Simulation summary

At the DD-PBE0 on HSE06 geometries level, the (N_C–S_C) defect complex in 4H-silicon carbide (space group P63mc, hexagonal) (4H polytype, charge 0, spin 1/2, on the hexagonal site of C and the quasi-cubic site of C, about Cs symmetry, nucleus: S with 4 Si at 2.15 to 2.46 Å, part of the defect, 2.33 Å from the atom with the most spin) (remark: probably depends on the cell's size; the isotropic part lacks core polarization) shows a ³³S hfcc a_iso of 33.7 MHz and a b(³³S) [A∥ = a + 2b] of 1.63 MHz.